{"compound": "4H-SiC", "system": "defect pair of a substitutional F impurity at the C site and a substitutional Ge impurity at the Si site (F_C–Ge_Si), 4H polytype, charge 0, spin 1/2, on the hexagonal site of Si and the quasi-cubic site of C, about C1 symmetry, nucleus: F with 1 Si at 1.65 Å, part of the defect, 2.27 Å from the atom with the most spin", "method": "r²SCAN on HSE06 geometries", "remark": "in a test radical the isotropic part was over 25% off the all-electron value", "isotropic ¹⁹F hyperfine coupling a [MHz]": 154, "axial ¹⁹F hyperfine coupling b (A∥ = a + 2b) [MHz]": 14.0}
{"compound": "HfZrO4", "space_group": "Pc, no. 7", "system": "defect pair of a substitutional F impurity at the O site and a substitutional Si impurity at the Hf site (F_O–Si_Hf), polar orthorhombic phase, Hf and Zr in alternate (001) planes, charge 0, spin 1/2, on the O site with 2 Hf and 1 Zr at a mean 2.11 Å, about C1 symmetry, nucleus: F with 1 Hf at 2.07 Å and 1 Zr at 2.19 Å, part of the defect, 2.64 Å from the atom with the most spin", "method": "PBEsol on HSE06 geometries", "remark": "this charge is never the stable one; in a test radical the isotropic part was over 25% off the all-electron value", "isotropic ¹⁹F hyperfine coupling a [MHz]": 225, "axial ¹⁹F hyperfine coupling b (A∥ = a + 2b) [MHz]": 26.7}